Simulation summary

Calculations on Rh growth on Rh(111) by thermal ALD with alternating pulses of Rh(C₂H₄)₂(acac) and O₂ (doses: 10 Pa for 2 s then 100 Pa for 10 s, with 5 s purges, acac: acetylacetonate) with a mean-field microkinetic model on RPBE//rev-vdW-DF2 (worse than guessing on published processes) (remark: this model missed its lab check; depends on steps whose barriers are unknown; the model has no sink for the precursor's carbon, so any that stays limits growth; etching; that may be false, as this functional puts deposition too far uphill; the outcome rests on a by-product's vapour pressure, which is very unsure; etching may be this functional's error) yield a net Rh growth per cycle (400 °C) of -1.5 atoms/nm².